Computed values

r2SCAN gives Ti on In's site with added H near the interface of amorphous Al2O3 on amorphous In3GaZn2O8 (2.3 Å into the amorphous In3GaZn2O8 from interface 1) (remark: one site in one model; shallow levels aren't counted) a stable charge across the gap of amorphous In3GaZn2O8 of 2 e.
TASK gives Sn_In defect near the interface between amorphous HfO2 and the amorphous In3GaZn2O8 beneath it (in the amorphous In3GaZn2O8, 6.6 Å away from interface 1) (remark: one site in one model; shallow levels aren't counted) a stable charge across the gap of amorphous In3GaZn2O8 of 1 e.